We ran r2SCAN meta-GGA on an O atom (bonded to 1 Ga and 3 Zn; 2.93 Å from the defect) at an O vacancy with one H 2.8 Å away (charge -1; as H on metal; the missing O was bonded to 2 Ga and 1 Zn; the metals nearest to the vacant site are Ga at 1.5 Å, Zn at 1.9 Å, Ga at 2.1 Å, Zn at 3.3 Å and Ga at 3.4 Å) in amorphous Ga-Zn-O with Ga:Zn = 1:1 (remark: not checked against measurements; a learned potential made the glass; metals trap two of the electrons; without the cell's charged background, about 0.2 eV higher per unit of positive charge; with the core hole its sign may differ) and found that its O 1s binding energy shift in the initial-state approximation, relative to the O mean in the pristine film is -0.27 eV and its initial-state oxygen 1s core-electron binding energy minus that of the same atom without the defect is -0.06 eV.
We ran r2SCAN meta-GGA on an O atom (bonded to 1 Ga and 3 Zn; 3.06 Å from the defect) at an O vacancy with one H 2.7 Å away (charge -1; as H on metal; the missing O was bonded to 1 In, 1 Ga and 1 Zn; the metals nearest to the vacant site are Ga at 1.6 Å, Zn at 1.7 Å, In at 2.3 Å, Zn at 3.2 Å and Zn at 3.7 Å) in amorphous 5:1:6 indium-gallium-zinc oxide (remark: not checked against measurements; a learned potential made the glass; it may ionize in a larger cell; metals trap two of the electrons, and in HSE06 such forms are almost never as stable as charge +1; without the cell's charged background, about 0.2 eV higher per unit of positive charge; with the core hole its sign may differ) and found that its O 1s binding energy shift in the initial-state approximation, relative to the O mean in the pristine film is 0.36 eV and its initial-state oxygen 1s core-electron binding energy minus that of the same atom without the defect is -0.42 eV.
When an O atom (of a hydroxyl; neighbours In at 2.25 Å (which has 5 O), In at 2.29 Å (6 O), In at 2.32 Å (6 O); H at 0.971 Å; 0.97 Å from the defect) at interstitial H (charge +1; as a hydroxyl; nearest metals Zn at 2.4 Å, In at 2.6 Å, Zn at 2.8 Å, In at 2.9 Å and In at 2.9 Å) in amorphous In-Zn-O with In:Zn = 2:1 is calculated with r2SCAN meta-GGA (remark: not checked against measurements; a learned potential made the glass; without the cell's charged background, about 0.2 eV higher per unit of positive charge; with the core hole its sign may differ), the O 1s binding energy shift in the initial-state approximation, relative to the O mean in the pristine film is 0.77 eV and the initial-state oxygen 1s core-electron binding energy minus that of the same atom without the defect is 1.60 eV.
We ran r2SCAN meta-GGA on an O atom (bonded to 4 Zn; 3.30 Å from the defect) at an O vacancy (charge 0; the missing O was bonded to 4 Zn; nearest metals Zn at 1.5 Å, Zn at 1.5 Å, Zn at 1.9 Å, Zn at 2.4 Å and Zn at 3.4 Å) in amorphous Ga-Zn-O with Ga:Zn = 1:5 (remark: not checked against measurements; a learned potential made the glass; with the core hole its sign may differ) and found that its O 1s binding energy shift in the initial-state approximation, relative to the O mean in the pristine film is 0.00 eV and its initial-state oxygen 1s core-electron binding energy minus that of the same atom without the defect is -0.29 eV.
We ran r2SCAN meta-GGA on an O atom (bonded to 1 In and 3 Zn; 3.92 Å from the defect) at interstitial H (charge -1; as a hydroxyl; nearest metals Zn at 2.4 Å, In at 2.5 Å, Zn at 2.6 Å, Zn at 3.0 Å and In at 3.0 Å) in amorphous 2:1:2 indium-gallium-zinc oxide (remark: not checked against measurements; a learned potential made the glass; it may ionize in a larger cell; metals trap two of the electrons, and in HSE06 such forms are almost never as stable as charge +1; includes a lasting rearrangement of the glass; without the cell's charged background, about 0.2 eV higher per unit of positive charge; with the core hole its sign may differ) and found that its O 1s binding energy shift in the initial-state approximation, relative to the O mean in the pristine film is 0.42 eV and its initial-state oxygen 1s core-electron binding energy minus that of the same atom without the defect is 0.00 eV.
We ran r2SCAN meta-GGA on an O atom (bonded to 1 Ga and 3 Zn; 2.83 Å from the defect) at an O vacancy holding one H (charge -1; as H on metal; the missing O was bonded to 1 Ga and 2 Zn; nearest metals Ga at 1.6 Å, Zn at 1.7 Å, Zn at 2.3 Å, Zn at 3.1 Å and Zn at 3.2 Å) in amorphous 1:1:4 indium-gallium-zinc oxide (remark: not checked against measurements; a learned potential made the glass; metals trap two of the electrons, and in HSE06 such forms are almost never as stable as charge +1; without the cell's charged background, about 0.2 eV higher per unit of positive charge; with the core hole its sign may differ) and found that its O 1s binding energy shift in the initial-state approximation, relative to the O mean in the pristine film is 0.40 eV and its initial-state oxygen 1s core-electron binding energy minus that of the same atom without the defect is 0.27 eV.
When an O atom (bonded to 2 Ga and 1 Zn; to 2 Ga and 2 Zn without the defect; 3.05 Å from the defect) at an O vacancy (charge 0; the missing O was bonded to 2 Ga and 2 Zn; nearest metals Ga at 1.6 Å, Ga at 1.8 Å, Zn at 2.5 Å, Zn at 2.6 Å and Zn at 2.8 Å) in amorphous Ga-Zn-O with Ga:Zn = 2:1 is calculated with r2SCAN meta-GGA (remark: not checked against measurements; a learned potential made the glass; with the core hole its sign may differ), the O 1s binding energy shift in the initial-state approximation, relative to the O mean in the pristine film is -0.46 eV and the initial-state oxygen 1s core-electron binding energy minus that of the same atom without the defect is -0.24 eV.
When an O atom (bonded to 2 Ga and 1 Zn; 2.80 Å from the defect) at an O vacancy (charge 0; the missing O was bonded to 3 Ga and 1 Zn; nearest metals Ga at 1.6 Å, Ga at 1.7 Å, Ga at 2.1 Å, Zn at 2.4 Å and Ga at 3.1 Å) in amorphous Ga-Zn-O with Ga:Zn = 1:2 is calculated with r2SCAN meta-GGA (remark: not checked against measurements; a learned potential made the glass; with the core hole its sign may differ), the O 1s binding energy shift in the initial-state approximation, relative to the O mean in the pristine film is 0.12 eV and the initial-state oxygen 1s core-electron binding energy minus that of the same atom without the defect is 0.12 eV.
When an O atom (bonded to 1 In and 2 Ga; 3.22 Å from the defect) at interstitial H (charge -1; as H on metal; nearest metals Ga at 1.6 Å, Ga at 2.3 Å, Ga at 2.4 Å, Ga at 2.8 Å and Ga at 3.0 Å) in amorphous In-Ga-O with In:Ga = 1:5 is calculated with r2SCAN meta-GGA (remark: not checked against measurements; a learned potential made the glass; usually not the lowest form at this charge; without the cell's charged background, about 0.2 eV higher per unit of positive charge; with the core hole its sign may differ), the O 1s binding energy shift in the initial-state approximation, relative to the O mean in the pristine film is -0.22 eV and the initial-state oxygen 1s core-electron binding energy minus that of the same atom without the defect is -0.10 eV.
When an O atom (bonded to 1 In and 2 Ga; 3.44 Å from the defect) at an O vacancy (charge +2; the missing O was bonded to 1 In and 1 Ga; nearest metals In at 2.3 Å, Zn at 2.9 Å, Ga at 3.1 Å, In at 3.2 Å and In at 3.3 Å) in a-InGaZnO4 (cooling rate 3 K/ps) is calculated with r2SCAN meta-GGA (remark: not checked against measurements; a learned potential made the glass; includes a lasting rearrangement of the glass; without the cell's charged background, about 0.2 eV higher per unit of positive charge; with the core hole its sign may differ), the O 1s binding energy shift in the initial-state approximation, relative to the O mean in the pristine film is 0.25 eV and the initial-state oxygen 1s core-electron binding energy minus that of the same atom without the defect is 0.04 eV.
We ran r2SCAN meta-GGA on an O atom (bonded to 4 In; 3.20 Å from the defect) at interstitial H (charge -1; as H on metal; nearest metals In at 1.8 Å, In at 1.9 Å, Zn at 2.2 Å, Zn at 3.5 Å and In at 3.5 Å) in amorphous In-Zn-O with In:Zn = 5:1 (remark: not checked against measurements; a learned potential made the glass; usually not the lowest form at this charge; without the cell's charged background, about 0.2 eV higher per unit of positive charge; with the core hole its sign may differ) and found that its O 1s binding energy shift in the initial-state approximation, relative to the O mean in the pristine film is -0.07 eV and its initial-state oxygen 1s core-electron binding energy minus that of the same atom without the defect is -0.16 eV.
When an O atom (bonded to 1 Ga and 2 Zn; 2.64 Å from the defect) at interstitial H (charge -1; as a hydroxyl; nearest metals Zn at 2.4 Å, Ga at 2.4 Å, Zn at 2.5 Å, Zn at 2.6 Å and Ga at 2.6 Å) in amorphous 1:3:6 indium-gallium-zinc oxide is calculated with r2SCAN meta-GGA (remark: not checked against measurements; a learned potential made the glass; metals trap two of the electrons, and in HSE06 such forms are almost never as stable as charge +1; includes a lasting rearrangement of the glass; without the cell's charged background, about 0.2 eV higher per unit of positive charge; with the core hole its sign may differ), the O 1s binding energy shift in the initial-state approximation, relative to the O mean in the pristine film is -0.50 eV and the initial-state oxygen 1s core-electron binding energy minus that of the same atom without the defect is -0.56 eV.